Crystal & Space group & Theory & Remark & Result \\
\hline
tungsten difluoride dioxide & Pmc2$_1$ & r2SCAN and r2SCAN+rVV10 & signs depend on the cell's orientation & electro-optical coefficient r33 24.9 pm/V; electro-optical coefficient r13 2.47 pm/V; electro-optical coefficient r23 0.82 pm/V; electro-optical coefficient r42 0.73 pm/V; electro-optical coefficient r51 0.51 pm/V \\
Al$_2$CTe & I$\bar{4}$2d & r²SCAN & signs depend on the cell's orientation & electro-optical coefficient r41 0.73 pm/V; electro-optical coefficient r63 0.69 pm/V \\
Ag2Ga2Te3S & C2 & r2SCAN and r2SCAN+rVV10 & signs depend on the cell's orientation & electro-optical coefficient r63 -4.41 pm/V; electro-optical coefficient r12 4.29 pm/V; electro-optical coefficient r52 -4.00 pm/V; electro-optical coefficient r41 -3.95 pm/V; electro-optical coefficient r43 -3.94 pm/V; electro-optical coefficient r32 -3.72 pm/V \\
RhSbO$_4$ & I4$_1$md & r²SCAN & signs depend on the cell's orientation & electro-optical coefficient r33 5.18 pm/V; electro-optical coefficient r13 2.93 pm/V; electro-optical coefficient r51 2.92 pm/V \\
CuZn2InSe4 & I-42m & r²SCAN & signs depend on the cell's orientation & electro-optical coefficient r63 -2.57 pm/V; electro-optical coefficient r41 -2.02 pm/V \\
ScSnF7 & P21 & r²SCAN & signs depend on the cell's orientation & electro-optical coefficient r12 -0.52 pm/V; electro-optical coefficient r22 -0.48 pm/V; electro-optical coefficient r32 -0.40 pm/V; electro-optical coefficient r61 0.19 pm/V; electro-optical coefficient r52 0.15 pm/V; electro-optical coefficient r43 0.14 pm/V \\
zinc telluride & P6$_3$mc & r2SCAN and r2SCAN+rVV10 & signs depend on the cell's orientation & electro-optical coefficient r33 -4.12 pm/V; electro-optical coefficient r13 1.97 pm/V; electro-optical coefficient r51 1.94 pm/V \\
La$_2$Se$_2$S & Cmc2$_1$ & r2SCAN and r2SCAN+rVV10 & signs depend on the cell's orientation & electro-optical coefficient r13 3.37 pm/V; electro-optical coefficient r51 3.15 pm/V; electro-optical coefficient r33 -2.26 pm/V; electro-optical coefficient r23 -1.44 pm/V; electro-optical coefficient r42 -0.53 pm/V \\
P$_2$Se$_2$O$_9$ & Cc & r²SCAN & signs depend on the cell's orientation & electro-optical coefficient r51 -8.77 pm/V; electro-optical coefficient r11 -6.29 pm/V; electro-optical coefficient r33 4.77 pm/V; electro-optical coefficient r31 -3.95 pm/V; electro-optical coefficient r13 3.75 pm/V; electro-optical coefficient r62 -3.15 pm/V \\
BaSrSeS & R3m & r2SCAN and r2SCAN+rVV10 & signs depend on the cell's orientation & electro-optical coefficient r51 0.15 pm/V; electro-optical coefficient r13 0.09 pm/V; electro-optical coefficient r22 -0.05 pm/V; electro-optical coefficient r33 -0.02 pm/V \\
LiAsSe2 & Cc & r²SCAN & signs depend on the cell's orientation & electro-optical coefficient r11 -3.85 pm/V; electro-optical coefficient r62 1.55 pm/V; electro-optical coefficient r21 0.98 pm/V; electro-optical coefficient r42 0.56 pm/V \\
AgZn$_2$GaSe$_4$ & I$\bar{4}$2m & r²SCAN & signs depend on the cell's orientation & electro-optical coefficient r41 3.31 pm/V; electro-optical coefficient r63 3.09 pm/V \\
Zn$_4$V$_2$O$_9$ & P2$_1$ & r²SCAN & signs depend on the cell's orientation & electro-optical coefficient r61 1.42 pm/V; electro-optical coefficient r63 -0.86 pm/V; electro-optical coefficient r22 0.76 pm/V; electro-optical coefficient r52 -0.75 pm/V; electro-optical coefficient r12 0.71 pm/V; electro-optical coefficient r41 -0.65 pm/V \\
CdZnSe$_2$ & P3m1 & r2SCAN and r2SCAN+rVV10 & signs depend on the cell's orientation & electro-optical coefficient r33 -3.90 pm/V; electro-optical coefficient r51 1.16 pm/V; electro-optical coefficient r13 0.96 pm/V; electro-optical coefficient r22 -0.05 pm/V \\
Y$_3$ScO$_6$ & Cmc2$_1$ & r²SCAN & signs depend on the cell's orientation & electro-optical coefficient r33 4.45 pm/V; electro-optical coefficient r13 -2.85 pm/V; electro-optical coefficient r51 -1.30 pm/V; electro-optical coefficient r42 -0.91 pm/V; electro-optical coefficient r23 -0.89 pm/V \\
ZnIn$_3$AsTe$_4$ & P1 & r2SCAN and r2SCAN+rVV10 & signs depend on the cell's orientation & electro-optical coefficient r52 -2.79 pm/V; electro-optical coefficient r11 -0.37 pm/V; electro-optical coefficient r32 -0.22 pm/V; electro-optical coefficient r13 0.22 pm/V; electro-optical coefficient r43 -0.20 pm/V; electro-optical coefficient r51 0.15 pm/V \\